We ran one-shot HSE06 on r2SCAN+rVV10 orbitals and geometries on an unsupported 2-cation-layer (010) slab cleaved from ferroelectric o-Hf₀.₅Zr₀.₅O₂ (Pca21) (2 H₂O adsorbed for every 27 Å² of each face, alternately stacked Hf and Zr planes, polar direction parallel to c) (remark: not checked against measurements; the bare film is only metastable; sensitive to the arrangement of H) and found that its ionisation energy minus that of the adsorbate-free film (taken from the bulk valence band edge, mean of both sides) is -0.27 eV. When an unsupported 12-cation-layer (011) slab cleaved from ferroelectric o-HfO₂ (Pca21) (polar along c, added OH⁻/H⁺ ion pairs at 1 per 37 Å² cell, anion on the positive face and cation on the negative) is calculated with r2SCAN+rVV10 (remark: not checked against measurements; the bare film is only metastable; sensitive to the arrangement of H), the ionisation energy minus that of the adsorbate-free film (taken from the bulk valence band edge, mean of both sides) is 0.39 eV. When a T-phase (P42/nmc) ZrO₂ (112) film with 8 layers of metal ions and vacuum on both sides (O exchanged for NH on both surfaces at 3 per 37 Å² each, indexed to lattice parameters 3.6, 3.6 and 5.2 Å) is calculated with one-shot HSE06 on r2SCAN+rVV10 orbitals and geometries (remark: not checked against measurements; the bare film is only metastable; sensitive to the arrangement of H), the ionisation energy minus that of the adsorbate-free film (taken from the bulk valence band edge, mean of both sides) is -1.52 eV.